DFT results

| Formula | Space group | Functional | Result |
|---|---|---|---|
| tetragonal Cl4Cs2Ge | I4/mmm, No. 139 | r2SCAN+rVV10 | Bader partial charge averaged over Cs sites 0.87 e; Bader partial charge averaged over Ge sites 1.17 e; Bader partial charge averaged over Cl sites -0.73 e |
| Ba3LaTc2O9 | P63/mmc | r2SCAN | Bader partial charge averaged over Ba sites 1.60 e; Bader partial charge averaged over La sites 2.09 e; Bader partial charge averaged over Tc sites 2.13 e; Bader partial charge averaged over O sites -1.24 e |
| orthorhombic HfNi2Sc3 | Pmc2_1, No. 26 | r2SCAN | Bader partial charge averaged over Sc sites 1.33 e; Bader partial charge averaged over Hf sites 0.95 e; Bader partial charge averaged over Ni sites -2.47 e |
| tetragonal CoGaIrNb | I-4m2, No. 119 | r2SCAN | Bader partial charge averaged over Nb sites 1.35 e; Bader partial charge averaged over Co sites -0.23 e; Bader partial charge averaged over Ir sites -1.39 e; Bader partial charge averaged over Ga sites 0.27 e |
| monoclinic C3Ga3V4Y2 | C2/c, No. 15 | r2SCAN | Bader partial charge averaged over Y sites 1.65 e; Bader partial charge averaged over V sites 1.21 e; Bader partial charge averaged over Ga sites -0.86 e; Bader partial charge averaged over C sites -1.84 e |
| orthorhombic Ac3N2Sb | Cmcm, No. 63 | r2SCAN+rVV10 | Bader partial charge averaged over Ac sites 1.83 e; Bader partial charge averaged over Sb sites -1.85 e; Bader partial charge averaged over N sites -1.82 e |
| hexagonal NP3V5 | P6_3/mcm, No. 193 | r2SCAN | Bader partial charge averaged over V sites 1.17 e; Bader partial charge averaged over P sites -1.43 e; Bader partial charge averaged over N sites -1.56 e |
| ZrTi4Pd5 | P4/mmm | r2SCAN | Bader partial charge averaged over Zr sites 1.14 e; Bader partial charge averaged over Ti sites 1.29 e; Bader partial charge averaged over Pd sites -1.26 e |